- SrPbTi2O6 (space group I4mm): DFT-PBE formation energy -2.74 eV/atom
- BaCaTi2O6 (space group P4/mmm), biaxial ε∥ = +1.5%, (001) plane: PET-MAD-S 1.6+D3(BJ) (machine-learned potential) (remark: without LO-TO splitting) highest zone-center phonon frequency 790 cm-1